HfNi$_2$As$_2$ (P-3m1); PBEsol+DMFT; largest lasting moment of a d shell in the paramagnet 0.065 μB; largest instantaneous moment of a d shell 0.992 μB; mass enhancement of the quasiparticles 1.240
L10 VIr (P4/mmm); PBEsol+DMFT; largest lasting moment of a d shell in the paramagnet 0.319 μB; largest instantaneous moment of a d shell 1.866 μB; mass enhancement of the quasiparticles 1.272
Ti$_2$Pt$_3$ (C2/m); PBEsol+DMFT; largest lasting moment of a d shell in the paramagnet 0.167 μB; largest instantaneous moment of a d shell 1.590 μB; mass enhancement of the quasiparticles 1.151
α-TiPt, +4.5% axial strain along [001] at fixed cross-section; PBEsol+DMFT; largest lasting moment of a d shell in the paramagnet 0.215 μB; largest instantaneous moment of a d shell 1.615 μB; mass enhancement of the quasiparticles 1.205
LaNi2P2 (I4/mmm), -1% biaxial strain in the (001) plane; PBEsol+DMFT; largest lasting moment of a d shell in the paramagnet 0.048 μB; largest instantaneous moment of a d shell 0.994 μB; mass enhancement of the quasiparticles 1.158
V$_2$CuRuNi$_2$Ga$_2$ (C222); PBEsol+DMFT; largest lasting moment of a d shell in the paramagnet 0.466 μB; largest instantaneous moment of a d shell 1.923 μB; mass enhancement of the quasiparticles 1.435
TiVGe (I4/mmm); PBEsol+DMFT; largest lasting moment of a d shell in the paramagnet 0.163 μB; largest instantaneous moment of a d shell 1.851 μB; mass enhancement of the quasiparticles 1.242
ZrCo5 (F-43m); PBEsol+DMFT; largest lasting moment of a d shell in the paramagnet 1.530 μB; largest instantaneous moment of a d shell 1.829 μB
Nb2PtCu (C2/m); PBEsol+DMFT; largest lasting moment of a d shell in the paramagnet 0.081 μB; largest instantaneous moment of a d shell 1.736 μB; mass enhancement of the quasiparticles 1.086
CuAg3Br4Cl4 (C2/m); PBEsol+DMFT; largest lasting moment of a d shell in the paramagnet 0.000 μB; largest instantaneous moment of a d shell 0.106 μB; mass enhancement of the quasiparticles 1.000
MnO (R3m), on the lattice of CoO; PBEsol+DMFT; largest lasting moment of a d shell in the paramagnet 4.677 μB; largest instantaneous moment of a d shell 4.711 μB
YRh$_3$Sn$_2$ (P6mm); PBEsol+DMFT; largest lasting moment of a d shell in the paramagnet 0.040 μB; largest instantaneous moment of a d shell 1.147 μB; mass enhancement of the quasiparticles 1.078
MnCu$_4$In (F-43m), +1% strain applied along the [110] axis; PBEsol+DMFT; largest lasting moment of a d shell in the paramagnet 3.732 μB; largest instantaneous moment of a d shell 3.830 μB
VSe$_2$ (R3m); PBEsol+DMFT; largest lasting moment of a d shell in the paramagnet 0.587 μB; largest instantaneous moment of a d shell 1.873 μB; mass enhancement of the quasiparticles 1.621
Zr2FeZn3 (R-3m); PBEsol+DMFT; largest lasting moment of a d shell in the paramagnet 0.831 μB; largest instantaneous moment of a d shell 1.982 μB; mass enhancement of the quasiparticles 1.355
Mn3Co (P63/mmc); PBEsol+DMFT; largest lasting moment of a d shell in the paramagnet 0.325 μB; largest instantaneous moment of a d shell 2.045 μB; mass enhancement of the quasiparticles 1.469
C16 FeZr$_2$; PBEsol+DMFT; largest lasting moment of a d shell in the paramagnet 0.207 μB; largest instantaneous moment of a d shell 1.749 μB; mass enhancement of the quasiparticles 1.163
VSn (P6/mmm); PBEsol+DMFT; largest lasting moment of a d shell in the paramagnet 0.475 μB; largest instantaneous moment of a d shell 1.980 μB; mass enhancement of the quasiparticles 1.553
VAgZn$_2$ (P4/mmm); PBEsol+DMFT; largest lasting moment of a d shell in the paramagnet 0.730 μB; largest instantaneous moment of a d shell 2.114 μB; mass enhancement of the quasiparticles 1.590
CrSiTe$_3$ (R-3); PBEsol+DMFT; largest lasting moment of a d shell in the paramagnet 3.452 μB; largest instantaneous moment of a d shell 3.646 μB
Nb$_2$AuB$_2$ (Cmmm); PBEsol+DMFT; largest lasting moment of a d shell in the paramagnet 0.079 μB; largest instantaneous moment of a d shell 1.701 μB; mass enhancement of the quasiparticles 1.077
TaCo$_2$Sb$_2$ (P-3m1); PBEsol+DMFT; largest lasting moment of a d shell in the paramagnet 0.139 μB; largest instantaneous moment of a d shell 1.417 μB; mass enhancement of the quasiparticles 1.181
Mn$_2$Sn (I4/mmm); PBEsol+DMFT; largest lasting moment of a d shell in the paramagnet 2.358 μB; largest instantaneous moment of a d shell 2.884 μB
NaFe$_2$BiO$_6$ (R3); PBEsol+DMFT; largest lasting moment of a d shell in the paramagnet 4.361 μB; largest instantaneous moment of a d shell 4.433 μB
PbSc$_2$RuO$_6$ (R3), under biaxial strain of -1% in the (0001) plane; PBEsol+DMFT; largest lasting moment of a d shell in the paramagnet 1.714 μB; largest instantaneous moment of a d shell 2.065 μB
Nb$_3$VC$_2$N$_2$ (R-3m); PBEsol+DMFT; largest lasting moment of a d shell in the paramagnet 1.225 μB; largest instantaneous moment of a d shell 2.062 μB; mass enhancement of the quasiparticles 1.994
Ta$_2$MoPt (Fm-3m); PBEsol+DMFT; largest lasting moment of a d shell in the paramagnet 0.017 μB; largest instantaneous moment of a d shell 1.646 μB; mass enhancement of the quasiparticles 1.011
Co$_3$Si$_2$ (R-3m); PBEsol+DMFT; largest lasting moment of a d shell in the paramagnet 0.239 μB; largest instantaneous moment of a d shell 1.388 μB; mass enhancement of the quasiparticles 1.486
VMoNbS6 (Cm); PBEsol+DMFT; largest lasting moment of a d shell in the paramagnet 0.300 μB; largest instantaneous moment of a d shell 1.781 μB; mass enhancement of the quasiparticles 1.196
ZrTaFe$_2$ (P4/mmm), lattice parameters set to ZrTaRu$_2$ values; PBEsol+DMFT; largest lasting moment of a d shell in the paramagnet 0.724 μB; largest instantaneous moment of a d shell 1.863 μB; mass enhancement of the quasiparticles 2.069
TiPt2S3Se3 (Cm), -1.5% biaxial strain in the (001) plane; PBEsol+DMFT; largest lasting moment of a d shell in the paramagnet 0.039 μB; largest instantaneous moment of a d shell 1.478 μB
Sr$_2$NiCuP$_2$ (Amm2); PBEsol+DMFT; largest lasting moment of a d shell in the paramagnet 0.167 μB; largest instantaneous moment of a d shell 0.956 μB; mass enhancement of the quasiparticles 1.383